compound  symmetry  functional  result
LuP5O14  C2/c  r2SCAN  energy separation between the two highest valence bands 0.00 eV
LaNi2ZnAl4  Immm  r2SCAN  ρλ along the worst axis 19.4 ×10⁻¹⁶ Ω m²
CaIrO4  Pc  r2SCAN  electron effective mass along a direction 8° from [001] 1.4 m0; effective mass of electrons along the crystallographic b axis 2.0 m0; me* (8° from a*) 5.6 m0
Hf3IrAl3Ge2  P-62m  r2SCAN  shortest Ir–Al distance 2.55 Å; shortest Al–Ge distance 2.60 Å; shortest Hf–Ir distance 2.75 Å
HgNp2Br8  C2/m  r2SCAN+rVV10  electron band mass 8.90 m0
NbNi5Zn4  P4/mmm  r2SCAN  bulk modulus K 177 GPa
PbMoBr6  C2/m  HSE06  largest absolute integrated magnetization in any Mo atomic sphere 1.85 μB
Nb12SnSb3  Pmmm  r2SCAN  single-crystal elastic constant C44 62.4 GPa; single-crystal elastic constant C55 63.6 GPa; single-crystal elastic constant C66 63.0 GPa
Sc3CoSn2  Pnma  r2SCAN  DOS(EF) 0.41 per eV per atom
alpha-WP2  -  r2SCAN  ρλ along the worst axis 44.2 ×10⁻¹⁶ Ω m²
FeGa2Se4  P-42m  r2SCAN  principal EFG component Vzz at the Se site -21.3 ×10²¹ V/m²; EFG asymmetry (Se) 0.58
TlAgHgBr4  P21/m  r2SCAN+rVV10  energy above the convex hull 52 meV/atom; cohesive energy of the solid 2.33 eV per atom; ρ 6.71 g/cm^3; DFT+SOC formation energy -0.562 eV per atom